Computed values

compound  space group  system  theory  DOS within ~0.4 eV of EF [states/eV per atom]
CaNi4Sn2  I4/mcm  Bi replacing Sn (Bi_Sn), 1/8 substitution  DFT-PBEsol  0.657
Co8RuS8  I4/mmm  Cl replacing S (Cl_S) (4-fold site), 1/16 substitution  mBEEF  0.501